tetragonal Sc2CoIn (space group P4/mmm) (-1% biaxial strain in the (100) plane) was studied in PET-OMat-S (machine-learned potential), where its lowest zone-center optical phonon frequency (negative if imaginary) equals 107.5 cm⁻¹.
Within HISS, orthorhombic Pb2SeTe (space group Pmm2) (+1.6% uniaxial strain along [010]) is found to have a lowest zone-center optical phonon frequency (negative if imaginary) of -57.62 cm⁻¹.
Within PET-OMAD-S (machine-learned potential), In5P2As2Sb (space group Imm2) is found to have a lowest zone-center optical phonon frequency (negative if imaginary) of 37.68 cm⁻¹, a mean κ_lat (T = 300 K) of 9.824 W/(m K) and a mean κ_lat of the monoisotopic crystal at T = 300 K of 9.846 W/(m K).
Hf2SnSSe5 (space group P3m1) (+2.4% uniaxial strain along [11-20]) was studied in rVV10, where its lowest zone-center optical phonon frequency (negative if imaginary) equals 16.92 cm⁻¹.